Simulation summary

formula	symmetry	case	method	mean outward displacement of first-shell atoms from the defect site [Å]	largest displacement magnitude among host-lattice atoms [Å]
CoNi3Si8	Pmmm	neutral Co-on-Si antisite (next to 4 Ni), 24-atom cell	DFT (PBE)	0.159	0.252
MoTaW	#107	neutral Mo on the Ta site (MoTa), supercell of 27 atoms	r2SCAN meta-GGA	-0.020	0.021